{"compound": "Au2SnBi", "space_group": "Pmmn", "system": "(001) surface, 7.8 Å film", "method": "PBEsol", "surface energy [J/m²]": 0.51}
{"compound": "NiWP2 (10-10) surface", "space_group": "P63/mmc", "system": "11.5 Å film", "method": "r2SCAN+rVV10", "surface energy [J/m²]": 2.16}
{"compound": "Ba3Ca4 (001) surface", "space_group": "I4/mmm", "system": "15.5 Å film", "method": "PBEsol", "surface energy [J/m²]": 0.36}
{"compound": "VGe (001) surface", "space_group": "P213", "system": "7.2 Å film", "method": "rMS-RPBEl", "remark": "doubtful: it includes the strain energy of another functional's geometry", "surface energy [J/m²]": 1.72}
{"compound": "Mg2Pd5Al (100) surface", "space_group": "Pbam", "system": "5.4 Å film", "method": "PET-OMat-S (machine-learned potential)", "surface energy [J/m²]": 1.38}
{"compound": "Ir3Ni (110) surface", "space_group": "Pmmm", "system": "8.7 Å film", "method": "PBEsol", "surface energy [J/m²]": 2.55}
{"compound": "ordered LaCuGe0.5Sn0.5 (11-20) surface", "space_group": "P-6m2", "system": "8.8 Å film", "method": "PBEsol", "surface energy [J/m²]": 1.29}
{"compound": "CaAg2SnS4", "space_group": "I-42m", "system": "(100) surface, 15.3 Å film", "method": "vdW-DF2", "remark": "doubtful: it includes the strain energy of another functional's geometry", "surface energy [J/m²]": 0.67}
{"compound": "CaRhN", "space_group": "P4/mmm", "system": "(110) surface, 7.5 Å film", "method": "PET-MAD-S 1.6 (machine-learned potential)", "surface energy [J/m²]": 0.81}
{"compound": "CaCoNiGe2", "space_group": "I-4m2", "system": "(100) surface, 4.0 Å film", "method": "r2SCAN+rVV10", "remark": "doubtful: it includes the strain energy of another functional's geometry", "surface energy [J/m²]": 1.51}
{"compound": "Y3Pt2Ni", "space_group": "P4/mmm", "system": "(110) surface, 12.1 Å film", "method": "SG4", "remark": "doubtful: it includes the strain energy of another functional's geometry", "surface energy [J/m²]": 1.20}
{"compound": "Cu3In", "space_group": "P63/mmc", "system": "(0001) surface, 6.4 Å film", "method": "HSE06", "remark": "doubtful: it includes the strain energy of another functional's geometry", "surface energy [J/m²]": 1.01}
{"compound": "Ta2CN", "space_group": "P-6m2", "system": "(11-20) surface, 4.5 Å film", "method": "r2SCAN", "surface energy [J/m²]": 3.11}
{"compound": "Pt5Cu4", "space_group": "I4/mmm", "system": "(100) surface, 8.1 Å film", "method": "r2SCAN+SOC", "remark": "doubtful: it includes the strain energy of another functional's geometry", "surface energy [J/m²]": 1.85}
{"compound": "Ca2CrN3 (100) surface", "space_group": "P-1", "system": "14.1 Å film", "method": "r2SCAN", "surface energy [J/m²]": 1.17}
{"compound": "Pd2AgCu3 (101) surface", "space_group": "P4/mmm", "system": "11.4 Å film", "method": "PBEsol", "surface energy [J/m²]": 1.81}